r²SCAN+rVV10 run on BaAl2Te2Se2 (space group Cccm) finished: E_form = -1.3 eV/atom
DFT (r2SCAN) run on Cu2InAlSe2S2 (space group P1) finished: E_form = -0.7 eV/atom
DFT (r2SCAN) run on intermetallic ScMn2Ga5 (space group I4/mmm) finished: E_form = -0.4 eV/atom
r²SCAN+rVV10 run on Cu2CdGeTe2Se2 (space group C2) finished: E_form = -0.3 eV/atom
DFT (r2SCAN) run on Cu6ScO8 (space group Fm-3m) finished: E_form = -1.2 eV/atom
DFT (r2SCAN) run on KYb(BH4)4 (space group C2/c) finished: E_form = -0.3 eV/atom
r²SCAN+U run on CrP3O9 (space group C2/c) finished: E_form = -2.4 eV/atom
r²SCAN+rVV10 run on Ba2ZnS3 (space group Pnma) finished: E_form = -2.0 eV/atom
DFT (r2SCAN) run on bismuth indium oxide Bi3InO7 (space group C2221) finished: E_form = -1.2 eV/atom
DFT (r2SCAN) run on intermetallic ScTiCoNi (space group F-43m) finished: E_form = -0.3 eV/atom
DFT (r2SCAN) run on Cu2HgSiSeS3 (space group Cm) finished: E_form = -0.5 eV/atom
r²SCAN+U run on nickel selenate (space group Cmcm) finished: E_form = -1.0 eV/atom
r²SCAN+rVV10 run on Ge2TeSe (space group Pmc21) finished: E_form = -0.1 eV/atom
DFT (r2SCAN) run on La3Ni2B2N3 (space group I4/mmm) finished: E_form = -1.1 eV/atom
DFT (r2SCAN) run on yttrium zirconium oxide Y2Zr8O19 (space group P-4m2) finished: E_form = -3.7 eV/atom
r²SCAN+U run on titanium oxide Ti8O13 (space group R-3) finished: E_form = -3.2 eV/atom